{"compound": "orthorhombic TiTa2Ge6", "space_group": "C222, #21", "system": "+2.4% [001] uniaxial strain, lateral dimensions fixed", "method": "r2SCAN", "average nearest-neighbour interatomic distance [angstrom]": 2.703, "smallest first-neighbour distance of germanium [angstrom]": 2.695, "longest Ge–X distance (X = first-shell neighbor) [angstrom]": 2.907}
{"compound": "Co3Mo2Al", "space_group": "P4/mmm", "system": "on the lattice of Ti3Mo2Al", "method": "r2SCAN", "average nearest-neighbour interatomic distance [angstrom]": 2.721, "mean distance d_avg of the 14 nearest atoms from the Co site [angstrom]": 2.934}
{"compound": "orthorhombic lanthanum cuprate", "space_group": "Cmce, #64", "system": "(001) plane strained biaxially by +3%, remaining dimensions unchanged", "method": "r2SCAN", "average nearest-neighbour interatomic distance [angstrom]": 2.185, "smallest first-neighbour distance of lanthanum [angstrom]": 2.369, "longest La–X distance (X = first-shell neighbor) [angstrom]": 2.825}
{"compound": "FeGaIn", "space_group": "Pmmm", "system": "on the lattice of FeGaAl", "method": "PBEsol", "average nearest-neighbour interatomic distance [angstrom]": 2.424, "mean distance d_avg of the 10 nearest atoms from the In site [angstrom]": 2.655}
{"compound": "trigonal InGa7Se7S", "space_group": "P3m1, #156", "system": "(0001) plane strained biaxially by +3%, remaining dimensions unchanged", "method": "r2SCAN+D3(BJ)", "average nearest-neighbour interatomic distance [angstrom]": 2.484, "smallest first-neighbour distance of indium [angstrom]": 2.611, "longest In–X distance (X = first-shell neighbor) [angstrom]": 2.617}
{"compound": "L12 PdCu3", "space_group": "Pm-3m", "system": "+1.5% uniaxial strain along [110], other dimensions held", "method": "r2SCAN", "average nearest-neighbour interatomic distance [angstrom]": 2.600, "smallest first-neighbour distance of palladium [angstrom]": 2.600, "longest Pd–X distance (X = first-shell neighbor) [angstrom]": 2.639}
{"compound": "orthorhombic RhSn2", "space_group": "Cmce, #64", "system": "+2% [100] uniaxial strain, lateral dimensions fixed", "method": "r2SCAN", "average nearest-neighbour interatomic distance [angstrom]": 2.778, "smallest first-neighbour distance of rhodium [angstrom]": 2.775, "longest Rh–X distance (X = first-shell neighbor) [angstrom]": 2.956}
{"compound": "trigonal Co3NiGa2", "space_group": "P-3m1, #164", "system": "with the lattice vectors of Rh3NiGa2", "method": "r2SCAN", "average nearest-neighbour interatomic distance [angstrom]": 2.513, "mean distance d_avg of the 14 nearest atoms from the Co site [angstrom]": 2.748}